Simulation summary

When the aqueous oxidation of the Ge-Si bond of GeH2(SiH3)-SiH3 (a cluster model of SiGe) by peracetic acid (3 further explicit waters, etchant at 1 mol/L, one-step oxidation) is calculated with DLPNO-CCSD(T)/CBS//B3LYP-D4 plus ωB97M-V/SMD solvation (remark: this method missed its lab check), the G_rel of the reactant complex (RC) at 25 °C, with the infinitely separated reactants set to zero is 26.4 kJ mol⁻¹, the Gibbs energy of the transition state relative to the separated reactants (Ge-O forms, Si-O forms, Ge-Si breaks, O-O breaks and 2 H transfers, 25 °C) is 114.5 kJ/mol and the Gibbs free energy of the product complex relative to the separated reactants at 25 °C is -402.1 kJ mol⁻¹. We ran r2SCAN-D4/SMD//B3LYP-D4 on the breaking of the Sn-O bond in a cluster model of SnO2, Sn(OH)3-OSn(OH)3, on reaction with OH⁻ in the aqueous phase (2 more waters included explicitly, 1 mol dm⁻³ etchant, proceeds by hydrolysis) (remark: this method missed its lab check; includes the metal's uptake of water; the metal may hold too few waters; forms with a further bridge, which can be much lower, were left out) and found that its G_rel of the reactant complex (RC) at 25 °C, with the infinitely separated reactants set to zero is -144.2 kJ mol⁻¹, its free energy change from the separate reactants to the Sn-O bond-breaking transition state at 25 °C is -99.0 kJ mol⁻¹ and its Gibbs free energy of the product complex relative to the separated reactants at 25 °C is -110.2 kJ mol⁻¹.